Computed values

We ran HSE06 on Sc_Mg–Ti_Mg in cubic magnesium monoxide (Fm-3m) (energetically preferred configuration in each charge state) (remark: the supercell may bias an open shell's anisotropy; not checked against measurements) and found that its slope of the formation energy with tensile biaxial strain in the (001) plane (charge +1, Fermi level at the valence band top, minimum over orientations) is -104 meV/%, its slope of the formation energy with tensile biaxial strain in the (001) plane (charge +1, Fermi level at the valence band top, maximum over orientations) is -100 meV/%, its slope of the formation energy with tensile strain under uniaxial stress along [110] (charge +1, Fermi level at the valence band top, minimum over orientations) is -68 meV/% and its slope of the formation energy with tensile strain under uniaxial stress along [110] (charge +1, Fermi level at the valence band top, maximum over orientations) is -28 meV/%.